Simulation summary

intergranular diffusion of rhenium along the Σ3(111)[1-10] symmetrical tilt boundary of bcc molybdenum by GGA-PBEsol (remark: the same calculation in r2SCAN missed its lab check) -> energy difference between substitutional Re and the most stable state of Re there 0.00 eV, E(Re_Mo + V_Mo pair) − E(most stable Re state there) 0.92 eV, relative energy of the Re interstitial or interstitialcy, referenced to the most stable Re state there 1.12 eV